{"formula": "bare ruthenium(0001)", "case": "(2,4-dimethylpentadienyl)(ethylcyclopentadienyl)ruthenium adsorbed on a full inhibitor layer of aniline (bound by aniline → C6H6N* + ½ H2; 1.9 per nm²), less one molecule per cell,, 1.57 nm² of surface per supercell", "xc": "r2SCAN+rVV10", "d_min(C_molecule–Ru_surface) [angstrom]": 2.35, "height of the precursor Ru atom above the topmost heavy atom of the undisturbed layer [angstrom]": 2.1, "sum of the Bader net atomic charges over the adsorbed molecule [e]": -0.10}
{"formula": "O2 molecule at an interstitial site in amorphous InGaZnO with an In:Ga:Zn ratio of 4:2:3", "case": "void-adjacent site where it sits as triplet O2 in charge state 0, one O not bonded to any metal, the other bonded to In at 2.58 Å", "xc": "DFT-r2SCAN", "remark": "a learned potential made the glass; not checked against measurements, and a related check on crystals missed; one site in one model", "E_CBM - E(0/2-) [eV]": 0.54, "E_CBM - E(0/1-) [eV]": 0.63, "E_CBM - E(1-/2-) [eV]": 0.45}